Computed values

Compound; System; Theory; Median of the optical transition energies [eV]
4H-S2Sn; 6 GPa; r2SCAN+D3(BJ); 5.729